Simulation summary

CoCuRuTi3 (space group I4/mmm), under biaxial strain of -0.75% in the (001) plane | r²SCAN | strain normal to the (001) plane 0.880 %
C2GeMn6Si (space group I-42m), +3% (001) biaxial strain, out-of-plane dimension fixed | PBEsol+DMFT | computed band gap 0.00 eV
AsGa3N2 (space group R3), at a pressure of 4.5 GPa | r²SCAN | volume 14.2 Å³/atom
Pd7Ti2 (space group C2/m) | EAM (force field) | lowest optical phonon at the zone centre (negative if imaginary) 28.83 cm⁻¹
BaCr2O5 (space group Pmmn), +4.5% strain applied along the [001] axis | HSE06 | net moment 0.00 μB/atom
SSnTe (space group R-3m) | rev-vdW-DF2 | density of states within about 0.2 eV of the Fermi level 0.436 states/eV per atom
Al2MnNi (space group P4/mmm) | SevenNet-0 (machine-learned potential) | volume 12.6 Å³/atom
β-lutetium disilicate | r2SCAN+rVV10+SOC | hole mass (harmonic mean over directions) 3.129 m_e
B2Cr2Pt (space group Immm) | PBEsol (remark: not the ground state; doubtful) | computed band gap 0.00 eV
strontium pyrotantalate (Sr2Ta2O7) (space group Cmc2_1), under biaxial strain of +1% in the (001) plane | M06-SX | computed band gap 4.93 eV; vs observed: unstrained Sr2Ta2O7 (Cmcm): band gap 4.6 eV (powder)
Pb3Se5TeZn3 (space group P3m1) | HLE16 | mean electron mass 1.21 m_e
Bi3SbSeTe5 (space group Pm), under biaxial strain of +1% in the (001) plane | rev-vdW-DF2 | volume 33.6 Å³/atom
Mn2O6TiZn (space group R3), under biaxial strain of +0.75% in the (0001) plane | revPBE0 | net moment 0.20 μB/atom
DyPd2Pb (space group Fm-3m) | HSE06 | net moment 1.26 μB/atom
Zn6Si2NF (space group Fm-3m) | PBEsol | volume 14.4 Å³/atom
C2H6N10S2 (space group P-1) | DD-r2SCANH | computed band gap 4.66 eV
CaNiO2 (space group P4/mmm), at a pressure of 8 GPa | r²SCAN (remark: doubtful: the average over energy may be far from the value at the Fermi level itself, and can even change the other way) | density of states within about 0.2 eV of the Fermi level 0.433 states/eV per atom
Sr3FeNb2O9 (space group P-3m1) | r²SCAN (remark: doubtful) | density of states within about 0.4 eV of the Fermi level 0.158 states/eV per atom
C4Cl4S3 (space group P-1) | r2SCAN+rVV10 | energy of formation -0.02 eV/atom
BiBrCaSe2 (space group C2/m), under biaxial strain of +0.75% in the (001) plane | MACE-MPA-0+D3(BJ) (machine-learned potential) | energy relative to the unstrained cell 0.686 meV/atom | mean in-plane stress, positive in tension 0.492 GPa
CuLi14MnO9 (space group P3), under biaxial strain of +3% in the (0001) plane | r2SCAN+rVV10 (remark: doubtful: the cells may be in different spin or electronic states, so their differences needn't come from the stated change) | net moment 0.22 μB/atom
HAlTeO5 (space group C2/c) | DSH | computed band gap 5.61 eV
ClFeMoO4 (space group P4/nmm) | LDA | largest spin moment on one atom 3.979 μB
Cu2InNi2Sc (space group P-4m2) | PBEsol | energy of formation -0.35 eV/atom
CuHf2IrTi2 (space group P4/mmm), under biaxial strain of -1.2% in the (001) plane | LDA | density of states within about 0.2 eV of the Fermi level 0.478 states/eV per atom | energy relative to the unstrained cell 3.365 meV/atom | mean in-plane stress, positive in tension -2.745 GPa
NbPt (space group P2/m) | r²SCAN | shortest distance from Nb to its first shell of neighbours 2.796 Å | longest distance from Nb to its first shell of neighbours 2.998 Å
Cd2Hg2MgTe5 (space group I-4m2), -1% strain applied along the [001] axis | PET-MAD-S 1.6 (machine-learned potential) | energy relative to the unstrained cell 0.168 meV/atom | uniaxial stress, positive in tension -0.147 GPa
Ca2Au5Al2 (space group P4/mmm), +0.5% biaxial strain in the (100) plane | SG4 (remark: doubtful) | density of states within about 0.2 eV of the Fermi level 0.408 states/eV per atom
Al6InSb7 (space group R3), cell parameters taken from InGa6Sb7 | PBEsol | hole mass (harmonic mean over directions) 0.165 m_e
TiNiAgAl (space group F-43m) | PBEsol | lowest optical phonon at the zone centre (negative if imaginary) 174.0 cm⁻¹
AlAsBN (space group P3m1) | PET-MAD-S 1.6 (machine-learned potential) | elastic constant C11 130.5 GPa | elastic constant C12 179.9 GPa | elastic constant C13 17.12 GPa | elastic constant C33 99.69 GPa | elastic constant C44 -85.63 GPa
AlHfN (space group P4/nmm) | PBEsol | lowest optical phonon at the zone centre (negative if imaginary) 116.5 cm⁻¹